First-principles data

formula  space group  system  method  remark  result
H at an interstitial site in amorphous Ga-Sn oxide (Ga:Sn = 1:1 at. ratio)  -  charge +1, hydroxyl O bonded to Sn at 2.12 and 2.13 Å, next O at 2.05 Å from H  r2SCAN  a learned potential made the glass; this method's wavenumbers just missed their lab check  O-H stretching mode frequency (harmonic) 3531 cm-1; O-H bond length 0.976 angstrom; Bader charge of H 0.60 e
polar orthorhombic ZrO2 (space group Pca2₁)  -  (011)-oriented layer strained biaxially by -3%, whole-crystal polarization flip where former spacer layers turn polar and former polar layers turn into spacers  HSE06 on r2SCAN+rVV10 geometries  not checked against measurements  ferroelectric switching barrier 25.2 meV per formula unit
Al3O3N (amorphous)  -  one triplet O2 molecule  r2SCAN on r2SCAN+rVV10 geometries  not checked against measurements; a learned potential made the glass; the search can miss sites where the gas takes an electron or reacts; in some cells the gas is partly an ion, which semilocal DFT favours, or another electronic state may be lower, or some of the gas's spin passes to the glass  energy of solution at the energetically preferred site (w.r.t. the free gas, negative means bound, median of 5 model cells) 1.42 eV
α-quartz GeO2  P3121  Hf on Ge's site, charge +1, spin 1/2, about C1 symmetry, nucleus: Ge with 4 O at 1.71 to 1.85 Å, 1.85 Å from the atom with the most spin  HSE06  the isotropic part lacks core polarization  ⁷³Ge A-tensor principal component with the smallest absolute value 10.7 MHz; ⁷³Ge hyperfine principal value A_2 (ordered by magnitude) 11.2 MHz; principal ⁷³Ge HFCC of greatest magnitude 12.1 MHz
α-cristobalite SiO2(101) with 4.9 single silanols per nm²  -  etch step (*O)2SiCl2 + Cl2(g) → (*O)SiCl3 + *OCl (Cl2 breaking the Si-O back bond; once the site has reacted with 1 HCl), 1.63 nm² cell  r2SCAN+rVV10  -  theoretical electronic gap of the starting thin slab model, counting surface states 6.60 eV; theoretical thin-slab band gap including surface states with the products adsorbed 3.92 eV
Cu2Al3  P-3m1  unsupported (11-20) film with a thickness of 0.61 nm, made, thickness of 3 atomic planes  r2SCAN  this method missed its lab check on elements' work functions  work function 4.64 eV
H-terminated Si(110) (apart from the reaction site)  -  band of the Si-H stretch of SiH bonded to three Si (2 modes per cell) beside the reacting site before the step SiH2Cl2(g) → SiH2Cl* + Cl* (at two bonded surface atoms (bare Si and bare Si)), slab model with a cell area of 1.3 nm²  rev-vdW-DF2  not checked against measurements  per-cell infrared absorption intensity for light polarized normal to the surface 17 km/mol
SiH2Cl adsorbed on Si-terminated TaSi2(10-12) precovered with 9.2 Cl per nm²  -  1.53 nm² cell  rev-vdW-DF2  the surface itself rearranges; the layer rearranges into a higher form than its reference, and a lower one may exist; the layer has a lower arrangement that the search missed; may include a further rebuilding of the surface; the layer is metastable  nearest-neighbor distance from adsorbate Si to surface Si 2.39 angstrom; longest intra-adsorbate Si-H bond length 1.49 angstrom; adsorbate Si–Cl bond length 2.08 angstrom
HfZrO4  Pc  Mn on Hf's site, polar orthorhombic phase, Hf and Zr in alternate (001) planes, charge -2, spin 5/2, about C1 symmetry, nucleus: O with 2 Zr at 2.07 to 2.20 Å, 1 Hf at 2.15 Å and 1 Mn at 2.34 Å, 2.34 Å from the atom with the most spin  r2SCAN on HSE06 geometries  in a test radical the isotropic part was over 25% off the all-electron value  ¹⁷O isotropic hyperfine coupling constant -6.24 MHz; uniaxial hyperfine constant b of the oxygen-17 nucleus (A∥ = a + 2b) -1.12 MHz
amorphous multicomponent oxide with In, Ga and Zn cations in a mole ratio of 4:2:3  -  O atom (of those within 4 Å) whose 1s level changes most at an O vacancy (charge +2)  r2SCAN with half a core hole  such values missed their lab check; a learned potential made the glass; some sites aren't minima in HSE06; some sites include a lasting rearrangement of the glass  E_centroid (O K-edge XAS, 528–548 eV, 1 eV broadening, calibrated to expt. ZnO peak, avg. of the 3 sites bonded to 3 In) 538.16 eV; normalized first moment of the O K-edge XAS (528 to 548 eV, 1 eV broadening, aligned to the measured ZnO peak), averaged across the 3 sites with bonds to 3 In and 1 Zn 538.18 eV; O K-edge XANES onset energy shift with respect to the same atom in the defect-free host, 24-site average -0.06 eV; O K-edge XANES onset shift vs. the same atom without the defect (min of 24 sites) -1.65 eV; change in onset energy of an atom's O K-edge absorption on introducing the defect, highest of 24 sites 0.92 eV; SD (1σ) of the shift in O K-edge XANES onset energy over 24 sites 0.61 eV
zircon-type ZrSiO4  -  complex formed by a vacant O site and a vacant O site, charge -3, spin 1/2, about C1 symmetry, nucleus: Zr with 6 O at 2.20 to 2.68 Å and 1 Zr at 3.09 Å, with the most spin  PBEsol on HSE06 geometries  -  integrated spin magnetization in the atom's Voronoi volume 0.486 electrons
interstitial O near the a-Al2O3/a-InGaZn4O7 interface  -  d = 6.4 Å from interface 2 into a-InGaZn4O7, bonding: 3 In (q = 0), 3 In (q = -2)  HSE06  one site in one model; its depth differs with its charge; this method missed its lab check  A_iso(17O) of the atom with the highest spin population, q = -1 -53.7 MHz
amorphous Si3N4 with 4.3 F and 4.3 NH per nm²  -  etch step (*N)2(*NH)SiF + HF(g) + HF(g) → (*N)2SiF2···*NH2 + HF(g) (HF adding across the Si-N back bond (to *NH), with a second HF as the proton's relay), at the Si that starts bonded to F at 1.59, N at 1.69, N at 1.80 and N at 1.84 Å, 1.16 nm² cell  r2SCAN+rVV10  one patch of a glass that a learned potential made; one site of one small amorphous model; the surface is metastable, as it has a lower form  ΔE_ZPE (coadsorption of both molecules, before reaction) 0.16 eV
a parallel bilayer of H-WTe2 on SnS2 in AbC BcB stacking  -  sites lettered from the bottom, anions in capitals, strained to a common lattice  rev-vdW-DF2 with spin-orbit coupling  not checked against measurements; rough, as the gap is nearly or fully closed  valence band maximum at the K point with respect to the top-surface vacuum level -4.708 eV; fraction of the VBM state localized on layer 1 from the bottom 0.00 %; fraction of the VBM state localized on layer 2 from the bottom 100 %; conduction band minimum at M relative to the top vacuum level -4.905 eV; projected weight of the lowest-energy conduction band state on layer 1 from the bottom 92 %; projected weight of the lowest-energy conduction band state on layer 2 from the bottom 8 %
amorphous In-Ga-Zn oxide (In:Ga:Zn = 1:4:1)  -  O atom (bonded to 1 In and 2 Ga; 2.40 Å from the defect) at interstitial H (charge -1; as H on metal; nearest metals In at 1.7 Å, Ga at 2.6 Å, In at 2.7 Å, Ga at 2.8 Å and Zn at 2.8 Å)  LAK on r2SCAN geometries  such values missed their lab check; a learned potential made the glass; usually not the lowest form at this charge  nuclear quadrupole coupling constant C_Q of ¹⁷O 5.29 MHz
MoC  P-6m2  Ta migration by the vacancy mechanism, on Mo's site, paired with a vacancy of Mo, rich limits set by the pure elements or spontaneous vacancies, ignoring other compounds  optB86b-vdW on r2SCAN geometries  the same calculation in r2SCAN missed its lab check; diffusion in real samples may be far faster  diffusion activation energy at the equilibrium vacancy concentration under Mo-rich conditions 8.99 eV; diffusion activation energy at the equilibrium vacancy concentration under C-rich conditions 8.54 eV
hydroxylated α-Al2O3(0001) (15.3 bridging OH/nm²)  -  Al atom (in C4H10AlO4; bonded to O and C, and to 3 O of the surface) of the adsorbed product of the step O-AlMe(OiPr)* + O3 → O-AlMe(OCMe2-OOOH)* (earlier: AlMe2(OiPr) monomer binds at O-H and loses Me as CH4), at a coverage of 0.73/nm²  r2SCAN on r2SCAN+rVV10 geometries  the product may have lower forms  Bader charge on Al in the ground state 2.44 e; Q_Bader of Al (final state, incl. core-hole charge) 2.75 e; increase in the adsorbate's Bader electron population with the core hole (an overestimate of the charge transfer) 0.29
ZnEt2 adsorbed on GaN(0001), with three F for every four top Ga atoms  -  coverage 0.95 per nm², reacted: split into ZnC2H5 (on F) and C2H5 (on Ga), 1 Zn-C bond opened  ωB97M-V//r2SCAN+rVV10  not checked against measurements; the slab has an unscreened polarization field; other products may be lower  ΔE_ads, reactive, from the gas phase (exothermic < 0) -3.34 eV
zinc blende AlN with Sr on 12.5% of the cation sites and Zr on 12.5% of the cation sites  -  stress-free, one quasi-random Al36Sr6Zr6N48 cell  HSE06 on r2SCAN+rVV10 geometries  this method missed its lab check  theoretical band gap (counting any defect levels) 2.58 eV
Nb_i in a-SiN:H ([H] = 20 at.%)  -  +1 charge state, Fermi level at the middle of the gap, averaged over supercells using the most stable site in each  r2SCAN  not checked against measurements; the glass is a bond-switching model  solution energy relative to bulk Nb 1.26 eV; insertion energy relative to an isolated Nb atom -5.16 eV
Rh (320)  Fm-3m  off-cut from (110), not reconstructed  RPBE on rescaled PBEsol geometries  not checked against measurements  surface energy 2.24 J/m2
H loss from Ni(CH2CHCH2)2* to give Ni(CH2CHCH2)(CH2CCH2)* and H* on the Si-terminated (111) facet of NiSi2 already carrying 15.6 Si adatoms per nm²  -  periodic surface cell of 1.15 square nanometres  harmonic transition-state theory on optB88-vdW//rev-vdW-DF2  the same calculation in rev-vdW-DF2 missed its lab check on clean surfaces' barriers; the barrier may be too low, as DFT didn't follow the whole path; may be too fast, as any rise to the separated fragments isn't counted  decadic logarithm of the forward rate coefficient in s⁻¹ at 200 °C -4.8; decadic logarithm of the forward rate coefficient in s⁻¹ at 300 °C -1.4; decadic logarithm of the forward rate coefficient in s⁻¹ at 400 °C 1.0; log10 of the probability of reaction per surface impingement from the gas at 300 °C -1.8
cubic diamond (C)  -  substitutional Na impurity, charge -1, spin 1, about C2v symmetry, nucleus: C with 3 C at 1.47 to 1.48 Å and 1 Na at 1.87 Å, with the most spin, mean of 2 alike  PBEsol on HSE06 geometries  not a gapped ground state in this method  isotropic ¹³C hyperfine coupling constant 18.7 MHz; anisotropic ¹³C HFC A_aniso (A∥ = A_iso + 2A_aniso) 25.5 MHz; integrated spin magnetization in the atom's Voronoi volume 0.405 electrons
pristine monoclinic HfO2(-111)  -  C atom (in C3H5O2; bonded to 3 H and C) of reacted EtCOOH (split into C3H5O2 (on Hf) and H (on O)), at a coverage of 0.76/nm²  PBEsol ΔSCF on r2SCAN+rVV10 geometries  its lab check passed, but had no case like this; other products may be lower  binding energy E_b of the carbon 1s level with respect to the vacuum level of the surface without adsorbates (calibrated to one measured line) 290.15 eV